When Ag-for-Ni substitution in amorphous Ni₅₅W₄₅ (site-averaged) is calculated with r²SCAN (remark: not checked against measurements; a learned potential made the glass; only 1 site gave a value; sites were chosen for an easy hop of the host's atom), the binding energy of the solute–V_Ni pair at neighbouring sites (positive = bound) is -0.27 eV.